Computed values

## LuTe (lutetium monotelluride) in P-6m2, hexagonal
DFT (r2SCAN) results
second-order elastic constant C13: 46.30 GPa
second-order elastic constant C33: 148.6 GPa
second-order elastic constant C44: 60.18 GPa
ν (Hill average): 0.240
vL (polycrystal): 3.711 km s⁻¹
transverse wave speed cT in a polycrystalline solid: 2.170 km s⁻¹

## ordered Zn0.5Cd0.5HOCl in P3m1, trigonal
DFT (PBEsol) results
second-order elastic constant C13: 21.14 GPa
second-order elastic constant C33: 43.83 GPa
second-order elastic constant C44: 4.54 GPa
ν (Hill average): 0.375
vL (polycrystal): 3.629 km s⁻¹
transverse wave speed cT in a polycrystalline solid: 1.623 km s⁻¹

## Sr2PtAl in R3m, rhombohedral
HISS results
second-order elastic constant C13: 12.00 GPa
second-order elastic constant C33: 28.57 GPa
second-order elastic constant C44: 4.07 GPa
ν (Hill average): 0.389
vL (polycrystal): 2.615 km s⁻¹
transverse wave speed cT in a polycrystalline solid: 1.113 km s⁻¹

## Ta3Mn in P4/mmm, tetragonal
DFT (PBEsol) results
second-order elastic constant C13: 166.1 GPa
second-order elastic constant C33: 337.9 GPa
second-order elastic constant C44: 55.79 GPa
ν (Hill average): 0.370
vL (polycrystal): 4.431 km s⁻¹
transverse wave speed cT in a polycrystalline solid: 2.015 km s⁻¹

## Sc2PSe in P4/mmm, tetragonal
DFT (LDA) results
second-order elastic constant C13: 29.27 GPa
second-order elastic constant C33: 265.8 GPa
second-order elastic constant C44: 48.84 GPa
ν (Hill average): 0.236
vL (polycrystal): 6.593 km s⁻¹
transverse wave speed cT in a polycrystalline solid: 3.874 km s⁻¹

## RbLi2Sb in R-3m, rhombohedral
DFT (PBEsol) results
second-order elastic constant C13: 1.29 GPa
second-order elastic constant C33: 25.59 GPa
second-order elastic constant C44: 5.42 GPa
ν (Hill average): 0.201

## Sc2Se3 (scandium(III) selenide) in R-3c, rhombohedral
hybrid DFT (HSE06) results
second-order elastic constant C13: 52.88 GPa
second-order elastic constant C33: 114.8 GPa
second-order elastic constant C44: 39.51 GPa
ν (Hill average): 0.303
vL (polycrystal): 5.075 km s⁻¹
transverse wave speed cT in a polycrystalline solid: 2.699 km s⁻¹

## LiRhSe2 in P-3m1, trigonal
DFT (PBEsol) results
second-order elastic constant C13: 38.54 GPa
second-order elastic constant C33: 64.78 GPa
second-order elastic constant C44: 32.85 GPa
ν (Hill average): 0.261
vL (polycrystal): 4.183 km s⁻¹
transverse wave speed cT in a polycrystalline solid: 2.379 km s⁻¹

## AgZn2Al in I-4m2, tetragonal
DFT (PBEsol) results
second-order elastic constant C13: 71.93 GPa
second-order elastic constant C33: 139.6 GPa
second-order elastic constant C44: 2.21 GPa
isotropically averaged Drude plasma energy: 9.086 eV
bare in-plane plasma frequency ωp,ab: 9.391 eV
c-axis Drude plasma frequency: 8.442 eV

## W2IrCo in P4/mmm, tetragonal
DFT (PBEsol) results
second-order elastic constant C13: 229.7 GPa
second-order elastic constant C33: 531.1 GPa
second-order elastic constant C44: 211.2 GPa
isotropically averaged Drude plasma energy: 6.260 eV
bare in-plane plasma frequency ωp,ab: 6.762 eV
c-axis Drude plasma frequency: 5.110 eV

## chalcopyrite zinc silicon nitride
DFT (PBEsol) results
second-order elastic constant C13: 167.9 GPa
second-order elastic constant C33: 302.7 GPa
second-order elastic constant C44: 171.8 GPa
ν (Hill average): 0.261
vL (polycrystal): 8.685 km s⁻¹
transverse wave speed cT in a polycrystalline solid: 4.942 km s⁻¹

## K2TeBr4 in I4/mmm, tetragonal
DFT (LDA) results
second-order elastic constant C13: 6.19 GPa
second-order elastic constant C33: 23.12 GPa
second-order elastic constant C44: 6.14 GPa
ν (Hill average): 0.280
vL (polycrystal): 2.667 km s⁻¹
transverse wave speed cT in a polycrystalline solid: 1.475 km s⁻¹

## ordered Ga0.8Al0.2P0.6As0.4 in R3m, rhombohedral
DFT (PBEsol) results
second-order elastic constant C13: 38.10 GPa
second-order elastic constant C33: 159.7 GPa
second-order elastic constant C44: 41.94 GPa
ν (Hill average): 0.249
HV (empirical estimate): 7.181 GPa
vL (polycrystal): 5.749 km s⁻¹

## Li2CaOS in P4/mmm
DFT (PBEsol) results
second-order elastic constant C13: 27.94 GPa
second-order elastic constant C33: 146.0 GPa
second-order elastic constant C44: 44.11 GPa
ν (Hill average): 0.206
vL (polycrystal): 7.610 km s⁻¹
transverse wave speed cT in a polycrystalline solid: 4.631 km s⁻¹

## B4P2AsSb in P-4m2, tetragonal
DFT (PBEsol) results
second-order elastic constant C13: 73.71 GPa
second-order elastic constant C33: 283.0 GPa
second-order elastic constant C44: 143.9 GPa
ν (Hill average): 0.158
HV (empirical estimate): 19.11 GPa
vL (polycrystal): 8.180 km s⁻¹

## ordered Ga0.5Al0.5BN2 in R3m, rhombohedral
DFT (PBEsol) results
second-order elastic constant C13: 108.0 GPa
second-order elastic constant C33: 678.2 GPa
second-order elastic constant C44: 114.8 GPa
ν (Hill average): 0.272
HV (empirical estimate): 20.45 GPa
vL (polycrystal): 9.996 km s⁻¹